{"compound": "orthorhombic Cr1 Ta1 Zr1", "space_group": "Imma", "method": "r2SCAN", "width of the photon-energy range with hyperbolic dispersion [eV]": 0.00, "mean imaginary part of the interband dielectric function from 800 to 2500 nm": 41}
{"compound": "hexagonal Ga3 La1 Pd2", "space_group": "P6/mmm", "method": "r2SCAN", "width of the photon-energy range with hyperbolic dispersion [eV]": 0.00, "mean imaginary part of the interband dielectric function from 800 to 2500 nm": 17}
{"compound": "LaY3Ag4", "space_group": "P4/mmm", "method": "r2SCAN", "width of the photon-energy range with hyperbolic dispersion [eV]": 0.00, "mean imaginary part of the interband dielectric function from 800 to 2500 nm": 29}
{"compound": "orthorhombic Ga2 In3 Y2", "space_group": "Cmmm", "method": "r2SCAN", "width of the photon-energy range with hyperbolic dispersion [eV]": 0.00, "mean imaginary part of the interband dielectric function from 800 to 2500 nm": 38}
{"compound": "orthorhombic Rb1 Se6 Zr2", "space_group": "Immm", "method": "r2SCAN+rVV10", "width of the photon-energy range with hyperbolic dispersion [eV]": 1.60, "mean imaginary part of the interband dielectric function from 800 to 2500 nm": 0.57}
{"compound": "BaCuAg", "space_group": "P-6m2", "method": "r2SCAN", "width of the photon-energy range with hyperbolic dispersion [eV]": 0.00, "mean imaginary part of the interband dielectric function from 800 to 2500 nm": 22}
{"compound": "orthorhombic Au3 Ca2 In1", "space_group": "Fmmm", "method": "r2SCAN", "width of the photon-energy range with hyperbolic dispersion [eV]": 0.61, "mean imaginary part of the interband dielectric function from 800 to 2500 nm": 25}
{"compound": "trigonal Au1 Ir1 Sn2", "space_group": "P3̄m1", "method": "r2SCAN", "width of the photon-energy range with hyperbolic dispersion [eV]": 0.00, "mean imaginary part of the interband dielectric function from 800 to 2500 nm": 20}